Within CCSD(T)//PBE0-D3(BJ), the gas-phase reaction Al(N(CH3)2)(C2H5)2 → Al(N(CH3)2)(C2H5) + C2H5 (remark: not checked against measurements) is found to have a reaction enthalpy at 298 K of 321.0 kJ/mol.
the gas-phase reaction Zr(N(CH3)2)3Cp → Zr(N(CH3)2)2Cp + N(CH3)2 was studied in r2SCAN-D4//PBE0-D3(BJ) (remark: not checked against measurements), where its reaction enthalpy at 298 K equals 324.0 kJ/mol.
Within CCSD(T)//ωB97X-D3(BJ), SiH(CH$_3$)$_3$ + SiH$_2$Cl$_2$ → SiHCl(CH$_3$)$_2$ + SiH$_2$ClCH$_3$ (gas-phase ligand exchange) (remark: not checked against measurements) is found to have a reaction enthalpy at 298 K of -19.2 kJ/mol.
the gas-phase reaction SiBr3N(CH3)2 → SiBr2N(CH3)2 + Br was studied in RPBE//PBE0-D3(BJ) (remark: not checked against measurements), where its reaction enthalpy at 298 K equals 322.2 kJ/mol.
Within ωB97M-V//PBE0-D3(BJ), the gas-phase reaction SiMe3(OMe) + NH3 → SiMe2(NH2)(OMe) + CH4 is found to have a reaction enthalpy at 298 K of -67.2 kJ/mol, a Gibbs energy of reaction at 298 K and 1 bar of -66 kJ/mol, a Gibbs energy of reaction at 500 K and 1 bar of -66 kJ/mol and a Gibbs energy of reaction at 700 K and 1 bar of -66 kJ/mol.
Within CCSD(T)//ωB97X-D3(BJ), the gas-phase addition MoO2Cl2 + BCl3 → MoO(BCl2O)Cl3 (remark: not checked against measurements) is found to have a reaction enthalpy at 298 K of -29.5 kJ/mol.
Within ωB97M-V//PBE0-D3(BJ), the gas-phase reaction TeHCl → Te + HCl (remark: not checked against measurements; spin-orbit coupling is treated only roughly) is found to have a reaction enthalpy at 298 K of 85.9 kJ/mol, a Gibbs energy of reaction at 298 K and 1 bar of 57 kJ/mol, a Gibbs energy of reaction at 500 K and 1 bar of 37 kJ/mol and a Gibbs energy of reaction at 700 K and 1 bar of 17 kJ/mol.
Within r2SCAN-D4//PBE0-D3(BJ), the gas-phase reaction Te(NEtMe)2 → Te(NHMe)(NEtMe) + C2H4 (remark: not checked against measurements) is found to have a reaction enthalpy at 298 K of 84.2 kJ/mol.
the gas-phase reaction CH3NHCN → CH3 + NHCN was studied in rev-vdW-DF2//PBE0-D3(BJ), where its reaction enthalpy at 298 K equals 304.4 kJ/mol.
the gas-phase reaction ZnHEt → Zn + C2H6 was studied in ωB97M-V//PBE0-D3(BJ) (remark: not checked against measurements), where its reaction enthalpy at 298 K equals -47.3 kJ/mol, its Gibbs energy of reaction at 298 K and 1 bar equals -75 kJ/mol, its Gibbs energy of reaction at 500 K and 1 bar equals -93 kJ/mol and its Gibbs energy of reaction at 700 K and 1 bar equals -110 kJ/mol.
Within PW6B95-D3(BJ)//ωB97X-D3(BJ), the abstraction reaction HfCl$_4$ + SiH$_3$ → HfCl$_3$ + SiH$_3$Cl in the gas phase (remark: the same calculation in ωB97M-V missed its lab check on transition metals' reaction enthalpies; strong spin-orbit coupling is left out) is found to have a reaction enthalpy at 298 K of 44.1 kJ/mol.
Within PW6B95-D3(BJ)//ωB97X-D3(BJ), the gas-phase reaction MoOCl$_3$ + HI → MoOCl$_2$I + HCl (remark: the same calculation in ωB97M-V missed its lab check on transition metals' reaction enthalpies) is found to have a reaction enthalpy at 298 K of -13.4 kJ/mol.
SiH$_2$Cl$_2$ + SiH$_3$N(CH$_3$)$_2$ → SiHCl$_2$N(CH$_3$)$_2$ + SiH$_4$ (gas-phase ligand exchange) was studied in CCSD(T)//ωB97X-D3(BJ) (remark: not checked against measurements), where its reaction enthalpy at 298 K equals -33.4 kJ/mol.
Within PW6B95-D3(BJ)//ωB97X-D3(BJ) (ωB97X-V for some structures), the gas-phase oxidative addition MoCp(CO)(NO) + HI → MoHCpI(CO)(NO) (remark: the same calculation in ωB97M-V missed its lab check on transition metals' reaction enthalpies) is found to have a reaction enthalpy at 298 K of -189.5 kJ/mol.
the gas-phase ligand exchange NbCl5 + SiH2I2 → NbCl4I + SiH2ClI was studied in PW6B95-D3(BJ)//ωB97X-D3(BJ) (remark: not checked against measurements), where its reaction enthalpy at 298 K equals -9.0 kJ/mol.
Within ωB97M-V//PBE0-D3(BJ), the gas-phase reaction Al(C2H5)2(MeCp) → Al(MeCp) + CH3CH2CH2CH3 (remark: not checked against measurements) is found to have a reaction enthalpy at 298 K of 16.9 kJ/mol.